Ni4YGe2 (space group P4_2/mnm) / r2SCAN / volume-normalised absorption cross-section of a small spherical particle in water over 400–700 nm 22 μm²/μm³ / volume-normalised absorption cross-section of a small spherical particle in water over 700–1350 nm 5.0 μm²/μm³
GaPtSr (space group Pnma) / r2SCAN / volume-normalised absorption cross-section of a small spherical particle in water over 400–700 nm 21 μm²/μm³ / volume-normalised absorption cross-section of a small spherical particle in water over 700–1350 nm 8.0 μm²/μm³
SnPtSrSi2 (space group I4mm) / r2SCAN / volume-normalised absorption cross-section of a small spherical particle in water over 400–700 nm 14 μm²/μm³ / volume-normalised absorption cross-section of a small spherical particle in water over 700–1350 nm 5.7 μm²/μm³
MnSr2O3Cl (space group P4/nmm) / r2SCAN+U / volume-normalised absorption cross-section of a small spherical particle in water over 400–700 nm 3.9 μm²/μm³ / volume-normalised absorption cross-section of a small spherical particle in water over 700–1350 nm 5.2 μm²/μm³
AuGaBi3 (space group Ima2) / r2SCAN+rVV10 / volume-normalised absorption cross-section of a small spherical particle in water over 400–700 nm 11 μm²/μm³ / volume-normalised absorption cross-section of a small spherical particle in water over 700–1350 nm 2.1 μm²/μm³
Ni6La6P17 (space group I-43m) / r2SCAN / volume-normalised absorption cross-section of a small spherical particle in water over 400–700 nm 9.7 μm²/μm³ / volume-normalised absorption cross-section of a small spherical particle in water over 700–1350 nm 2.7 μm²/μm³
Ga2Ca6N (space group Fm-3m) / r2SCAN / volume-normalised absorption cross-section of a small spherical particle in water over 400–700 nm 21 μm²/μm³ / volume-normalised absorption cross-section of a small spherical particle in water over 700–1350 nm 10 μm²/μm³
Sc7C5 (space group C2/m) / r2SCAN / volume-normalised absorption cross-section of a small spherical particle in water over 400–700 nm 12 μm²/μm³ / volume-normalised absorption cross-section of a small spherical particle in water over 700–1350 nm 3.8 μm²/μm³
Heusler SnNi2Sc (space group Fm-3m) / r2SCAN / volume-normalised absorption cross-section of a small spherical particle in water over 400–700 nm 16 μm²/μm³ / volume-normalised absorption cross-section of a small spherical particle in water over 700–1350 nm 6.3 μm²/μm³
In2Au5Ge (space group P1) / r2SCAN / volume-normalised absorption cross-section of a small spherical particle in water over 400–700 nm 12 μm²/μm³ / volume-normalised absorption cross-section of a small spherical particle in water over 700–1350 nm 2.2 μm²/μm³
CaAu7Ga2Sn2 (space group Cmmm) / r2SCAN / volume-normalised absorption cross-section of a small spherical particle in water over 400–700 nm 12 μm²/μm³ / volume-normalised absorption cross-section of a small spherical particle in water over 700–1350 nm 2.9 μm²/μm³
ZnPd2Zr3 (space group P4/mmm) / r2SCAN / volume-normalised absorption cross-section of a small spherical particle in water over 400–700 nm 24 μm²/μm³ / volume-normalised absorption cross-section of a small spherical particle in water over 700–1350 nm 4.9 μm²/μm³
Ir2Ce3B2N3 (space group I4/mmm) / r2SCAN / volume-normalised absorption cross-section of a small spherical particle in water over 400–700 nm 12 μm²/μm³ / volume-normalised absorption cross-section of a small spherical particle in water over 700–1350 nm 7.5 μm²/μm³
YMgNi (space group C2/m) / r2SCAN / volume-normalised absorption cross-section of a small spherical particle in water over 400–700 nm 20 μm²/μm³ / volume-normalised absorption cross-section of a small spherical particle in water over 700–1350 nm 5.4 μm²/μm³
PdRhBaSi2 (space group I-4m2) / r2SCAN / volume-normalised absorption cross-section of a small spherical particle in water over 400–700 nm 25 μm²/μm³ / volume-normalised absorption cross-section of a small spherical particle in water over 700–1350 nm 7.7 μm²/μm³
Zn6Au5Sc (space group Immm) / r2SCAN / volume-normalised absorption cross-section of a small spherical particle in water over 400–700 nm 12 μm²/μm³ / volume-normalised absorption cross-section of a small spherical particle in water over 700–1350 nm 3.1 μm²/μm³
Al2Cu4Ba (space group I4/mcm) / r2SCAN / volume-normalised absorption cross-section of a small spherical particle in water over 400–700 nm 22 μm²/μm³ / volume-normalised absorption cross-section of a small spherical particle in water over 700–1350 nm 6.7 μm²/μm³
BaAu2P (space group I-4m2) / r2SCAN+rVV10 / volume-normalised absorption cross-section of a small spherical particle in water over 400–700 nm 7.6 μm²/μm³ / volume-normalised absorption cross-section of a small spherical particle in water over 700–1350 nm 8.7 μm²/μm³
AuSn (space group Cmcm) / r2SCAN / volume-normalised absorption cross-section of a small spherical particle in water over 400–700 nm 13 μm²/μm³ / volume-normalised absorption cross-section of a small spherical particle in water over 700–1350 nm 1.5 μm²/μm³
Sn3Zn3La2 (space group Pmmm) / r2SCAN / volume-normalised absorption cross-section of a small spherical particle in water over 400–700 nm 17 μm²/μm³ / volume-normalised absorption cross-section of a small spherical particle in water over 700–1350 nm 3.9 μm²/μm³
Al14Ni (space group P4_2/mnm) / r2SCAN / volume-normalised absorption cross-section of a small spherical particle in water over 400–700 nm 3.9 μm²/μm³ / volume-normalised absorption cross-section of a small spherical particle in water over 700–1350 nm 0.86 μm²/μm³
W2Zr2C3 (space group C2/m) / r2SCAN / volume-normalised absorption cross-section of a small spherical particle in water over 400–700 nm 13 μm²/μm³ / volume-normalised absorption cross-section of a small spherical particle in water over 700–1350 nm 5.9 μm²/μm³
Sc5SeS5 (space group C2/m) / r2SCAN / volume-normalised absorption cross-section of a small spherical particle in water over 400–700 nm 10 μm²/μm³ / volume-normalised absorption cross-section of a small spherical particle in water over 700–1350 nm 29 μm²/μm³
RhMg11La (space group C2/m) / r2SCAN / volume-normalised absorption cross-section of a small spherical particle in water over 400–700 nm 17 μm²/μm³ / volume-normalised absorption cross-section of a small spherical particle in water over 700–1350 nm 4.0 μm²/μm³